WTe2 (R3m), ε_biax = +3% in the (0001) plane, all other strains zero by r²SCAN+rVV10 => energy relative to the unstrained cell 22.52 meV/atom, mean in-plane stress, positive in tension 4.419 GPa
wurtzite CdO (P63mc), +3% biaxial strain in the (10-10) plane by vdW-DF3-opt2 => energy relative to the unstrained cell 6.730 meV/atom, mean in-plane stress, positive in tension 2.317 GPa
Hf2Zr2CN (Cmmm) by r²SCAN => density of states within about 0.2 eV of the Fermi level 0.473 states/eV per atom, Drude plasma energy (mean over directions) 4.047 eV, resistivity times mean free path, ρλ (mean over directions) 14.39 10⁻¹⁶ Ω m²
LiSO3F (C2/m), biaxial ε∥ = +1.5%, (001) plane by r²SCAN+D3(BJ) => longest distance from F to its first shell of neighbours 1.572 Å, strain normal to the (001) plane -0.652 %
RbSnP (R3m) by PBEsol => elastic Debye temperature 220.8 K
Cu2ZnSnSe3S (Cm), in the unit cell of Cu2CdSnSe3S by HSE03 => calculated band gap 0.5 eV [observed: Cu2ZnSn(S0.25Se0.75)4 (alloy, kesterite, I-4): optical gap 1.1 eV (film, solar cell absorber, S/(S+Se) ratio by EDS, external quantum efficiency)]
ordered Mg0.75Cd0.125Zn0.125S (P4/mmm) by r²SCAN => electron effective mass 0.20 m_e
Ba2LaNbO6 (I4/m) by HISS => calculated band gap 5.3 eV
Au2CdSnS3Se (Cm), in the unit cell of Ag2CdSnS3Se by PET-MAD-S 1.6 (machine-learned potential) (remark: without LO-TO splitting) => highest zone-center phonon 341 cm-1
V6RhCo (Pm-3) by r²SCAN => volume 13 Å³/atom
HgInSbSe (R3m), in the unit cell of HgInAsSe by HSE06 => density of states within about 0.2 eV of the Fermi level 0.014 states/eV per atom
K2O (Pnma) by PET-MAD-S 1.6 (machine-learned potential) => bulk modulus 28 GPa